Calculated properties

With r²SCAN, we obtain for a (11-20) slab of rhombohedral Al₄GaSb₅ [R3m, #160] (8.7 Å thin film) an electron affinity of 4.14 eV. Calculations on Al3InSb3N [R3m] with LDA yield a calculated band gap of 0.00 eV.